β-SiC, V_C center, overall spin moment 0 μB when the defect charge is +2, 1 μB when it is +1 / r²SCAN + one-dimensional multiphonon theory with HSE06 coupling (remark: such values missed their lab check badly, and real capture can be far faster) / hole-capture cross section of the +1 charge state at room temperature, direct multiphonon process: 6.8e-20 cm²
Si0.5Ge0.5(100)-(2×1), with one H on each dimer atom, etch step H2O2(g) → H2O (near the surface, with no covalent bond to it) + O (on a further Ge and its neighbour Si), with the surface's Ge-Si parted (the first reaction of H2O2 near the Si-Si back bond of (*GeH)(*Si)2SiH), near the site: one Si that starts bonded to Si at 2.35, Ge at 2.38, Ge at 2.40 and Ge at 2.41 Å, 1.22 nm² cell / HSE06-D3(BJ)//r²SCAN+rVV10 (remark: r2SCAN+rVV10 missed its lab check on barriers; a structure isn't fully relaxed; another bond may react more easily; one random arrangement of the alloy) / E_act (adsorbed reactants → TS): 1.04 eV / ETS (relative to separated reactants): 0.76 eV / backward barrier: 2.57 eV / overall activation barrier ΔE‡ (largest uphill difference between any state and a subsequent one): 1.04 eV
cubic Y2O3, (Hf_Y–Ca_Y) defect complex, charge -1, spin 1/2, on the Y site with 6 O at a mean 2.28 Å and the Y site with 6 O at a mean 2.28 Å, about C1 symmetry, nucleus: Ca with 6 O at 2.35 to 2.46 Å, part of the defect, 5.4 Å from the atom with the most spin / DD-PBE0 on HSE06 geometries / CQ(⁴³Ca): -4.24 MHz / Voronoi spin population of the atom: 0.000 electrons
β-Ga2O3 [C2/m], F on O's site next to Zn on Ga's site, charge 0, on the O site with 3 Ga at 1.84 to 1.94 Å and the Ga site with 4 O at 1.84 to 1.87 Å, atom: Zn with 3 O at 1.87 to 1.90 Å and 1 F at 2.09 Å, part of the defect / DFT-r2SCAN / net Bader charge on Zn in the ground state: 1.32 e
reaction AlCl2(OCH2CF3)(g) → AlCl(OCH2CF3)(g) + Cl(g) / CCSD(T)//ωB97X-D3(BJ) (remark: not checked against measurements) / bond dissociation energy D_0: 5.11 eV
monoclinic Al7BN8 [Cm], Cd_Al center, ordered-alloy cell, site 4b, N coordination number 4, mean interatomic distance to these N atoms 1.90 Å / DD-RSH-CAM (remark: a charge may not be stable; the carriers may be the host's own; this method missed its lab check) / E(-1/-3) - E_VBM: 5.66 eV / E_CBM - E(-1/-3): 0.24 eV
interstitial H near the a-Y2O3/a-SiO2 interface, within amorphous Y2O3, 3.7 Å off interface 1, attached to 1 O in charge state q = +1, to 3 Y in charge state q = -1 / DFT-HSE06 (remark: one site in one model; includes a wider rearrangement of the stack; the H stays a proton, with its electrons on the stack's own atoms; its depth differs with its charge; this method missed its lab check) / spacing of the (q/q−1) and (q+1/q) charge transition levels, U_eff = ε(q/q−1) − ε(q+1/q), at q = 0: -2.87 eV
hexagonal La2O3 [P-3m1], (V_O–Ge_La) defect complex, charge 0, spin 1/2, on the O site with 4 La at a mean 2.39 Å, about Cs symmetry, nucleus: Ge with 2 O at 1.91 Å, part of the defect and with the most spin / r²SCAN on HSE06 geometries (remark: this charge is never the stable one; the isotropic part lacks core polarization) / ⁷³Ge Fermi contact hyperfine interaction: -7.60 MHz / b(⁷³Ge) (hyperfine tensor with A∥ = a + 2b): -24.8 MHz